Cd₂MnS₃ (Cm, #8) / r²SCAN / distance to the convex hull 13 meV atom⁻¹ / E_coh 3.27 eV atom⁻¹ / density 4.32 g cm⁻³
W₄MoO₁₂ (P1, #1) / r2SCAN+U / distance to the convex hull 127 meV atom⁻¹ / density 7.99 g cm⁻³